DFT results

| Formula | System | Functional | new P–H bond length in the product [Å] |
|---|---|---|---|
| GaP (110) surface, no adsorbates | etch step *PH + HCl(g) → Cl (on 1 Ga) + *PH-H (HCl splitting its H-Cl bond; once the site has reacted with 1 HCl), 1.25 nm² slab cell | r2SCAN+rVV10 | 1.41 |